* Ba2AlH7 (space group C2/c): G0W0 from r2SCAN (with r2SCAN's spin-orbit coupling added) minimum vertical band gap from one-shot GW with spin-orbit coupling 5.20 eV, calculated difference between the direct and fundamental band gaps (G0W0+SOC) 0.15 eV
* thallium pyrovanadate (space group P-3m1): G0W0 from r2SCAN (with r2SCAN's spin-orbit coupling added) minimum vertical band gap from one-shot GW with spin-orbit coupling 3.94 eV, calculated difference between the direct and fundamental band gaps (G0W0+SOC) 0.05 eV
* mercury tungstate (space group P2/c): G0W0 from r2SCAN (with r2SCAN's spin-orbit coupling added) minimum vertical band gap from one-shot GW with spin-orbit coupling 3.64 eV, calculated difference between the direct and fundamental band gaps (G0W0+SOC) 0.27 eV
* Ra2P2Se6 (space group P21/c): G0W0 from r2SCAN (with r2SCAN's spin-orbit coupling added) minimum vertical band gap from one-shot GW with spin-orbit coupling 3.69 eV, calculated difference between the direct and fundamental band gaps (G0W0+SOC) 0.15 eV
* K2HgO2 (space group I4/mmm): G0W0 from r2SCAN (with r2SCAN's spin-orbit coupling added) minimum vertical band gap from one-shot GW with spin-orbit coupling 4.50 eV, calculated difference between the direct and fundamental band gaps (G0W0+SOC) 0.34 eV
* Li2IrTlH6 (space group R-3): G0W0 from r2SCAN (with r2SCAN's spin-orbit coupling added) minimum vertical band gap from one-shot GW with spin-orbit coupling 3.68 eV, calculated difference between the direct and fundamental band gaps (G0W0+SOC) 0.22 eV
* Li4Sc2Si2O9 (space group P1): G0W0 from r2SCAN minimum vertical band gap from one-shot GW with spin-orbit coupling 7.68 eV, calculated difference between the direct and fundamental band gaps (G0W0+SOC) 0.06 eV
* Sr2TaN3 (space group Cmc2_1): G0W0 from r2SCAN (with r2SCAN's spin-orbit coupling added) minimum vertical band gap from one-shot GW with spin-orbit coupling 2.32 eV, calculated difference between the direct and fundamental band gaps (G0W0+SOC) 0.04 eV
* galena (lead sulfide) (space group Fm-3m): G0W0 from r2SCAN (with r2SCAN's spin-orbit coupling added) minimum vertical band gap from one-shot GW with spin-orbit coupling 0.49 eV, calculated difference between the direct and fundamental band gaps (G0W0+SOC) 0.00 eV
* Cs2Sn2O3 (space group I4/mmm): G0W0 from r2SCAN (with r2SCAN's spin-orbit coupling added) minimum vertical band gap from one-shot GW with spin-orbit coupling 3.26 eV, calculated difference between the direct and fundamental band gaps (G0W0+SOC) 0.00 eV
* LiSbP2Se6 (space group R-3): G0W0 from r2SCAN (with r2SCAN's spin-orbit coupling added) minimum vertical band gap from one-shot GW with spin-orbit coupling 2.31 eV, calculated difference between the direct and fundamental band gaps (G0W0+SOC) 0.11 eV
* kotoite (magnesium orthoborate): G0W0 from r2SCAN minimum vertical band gap from one-shot GW with spin-orbit coupling 9.29 eV, calculated difference between the direct and fundamental band gaps (G0W0+SOC) 0.36 eV